Calculated properties

Crystal, Space group, Theory, Remark, "⟨dNN⟩ (Hf site, 3-fold coordination) [Å]"
CHfTi, R3m, r²SCAN, doubtful, 2.267